Calculated properties

amorphous InGaZnO4 of low density (5.53 g/cm³), Ga atom (bonded to 4 O; 3.37 Å from the defect) at an O vacancy holding two H (charge +2; as one H on metal and a hydroxyl; the missing O was bonded to 4 In; nearest metals In at 2.3 Å, In at 2.3 Å, In at 2.3 Å, In at 2.6 Å and Ga at 3.6 Å) / HSE06 on r2SCAN geometries (remark: such values missed their lab check; a learned potential made the glass) / ⁷¹Ga quadrupolar coupling constant C_Q: 20.3 MHz